| Crystal | System | Functional | Remark | Result |
|---|---|---|---|---|
| SiOₓ glass (x = 1.75, simulated as Si40O70) | reaction Si-O + HCl → Si-Cl + H-O of one molecule with one Si-O bond, one typical bond, r = 1.63 Å, θ(Si–O–Si) = 137°, nearest neighbors of attacked Si: 4 O, of leaving O: 2 Si | r²SCAN+rVV10 | the glass is a bond-switching model | zero-point correction to the energy of the molecule beside the bond before it reacts (relative to the free gas and the empty glass) 0.05 eV; zero-point correction to the reaction energy (from the free gas and the empty glass) 0.15 eV |
| Nb2O5 in non-crystalline form | reaction Nb-O + CH3OH → Nb-OCH3 + H-O of one molecule with one Nb-O bond, for one representative 2.15 Å Nb–O bond, attacked Nb coordinated by 6 O, leaving O by 3 Nb, at 118° and 131° to the breaking bond | r²SCAN+rVV10 | a learned potential made the glass; other bonds change too | zero-point correction to the energy of the molecule beside the bond before it reacts (relative to the free gas and the empty glass) 0.13 eV |
| amorphous GeS2 | reaction S-S + H2O → S-OH + H-S of one molecule with one S-S bond, at one 2.05 Å bond picked for a low product, with the attacked S bonded to 2 S, and the leaving S to 1 S and 1 Ge at an angle of 98° to the bond | r²SCAN+rVV10 | a learned potential made the glass | zero-point correction to the energy of the molecule beside the bond before it reacts (relative to the free gas and the empty glass) 0.05 eV; zero-point correction to the transition-state energy (relative to the free gas and the empty glass) 0.00 eV; zero-point correction to the reaction energy (from the free gas and the empty glass) 0.01 eV |